reaction Ru(PhEt)(chd)(g) + 8 O2(g) → Ru(s) + C6H6(g) + 8 CO2(g) + 6 H2(g), PhEt: ethylbenzene, chd: 1,3-cyclohexadiene by RPBE//rev-vdW-DF2 (remark: this method missed its lab check, putting depositions too far uphill) → electronic reaction energy -31.49 eV, reaction free energy with each gas at 1 bar (200 °C) -35.83 eV, reaction free energy with each gas at 1 bar (300 °C) -36.54 eV, reaction free energy with each gas at 1 bar (400 °C) -37.27 eV
reaction MoO2I2(g) + CH3OH(g) → Mo(s) + HCHO(g) + O2(g) + 2 HI(g) by RPBE//rev-vdW-DF2 (remark: this method missed its lab check, putting depositions too far uphill) → electronic reaction energy 6.63 eV, reaction free energy with each gas at 1 bar (200 °C) 5.06 eV, reaction free energy with each gas at 1 bar (300 °C) 4.80 eV, reaction free energy with each gas at 1 bar (400 °C) 4.54 eV
reaction Rh(acac)3(g) + 3/2 Al(CH3)3(g) → Rh(s) + 3/2 Al(acac)(CH3)2(g) + 3/2 Hacac(g) + 3/4 C2H4(g), Hacac: acetylacetone (enol), acac: acetylacetonate by rev-vdW-DF2 (remark: this method missed its lab check, putting depositions too far uphill) → electronic reaction energy -3.01 eV, reaction free energy with each gas at 1 bar (200 °C) -3.97 eV, reaction free energy with each gas at 1 bar (300 °C) -4.16 eV, reaction free energy with each gas at 1 bar (400 °C) -4.34 eV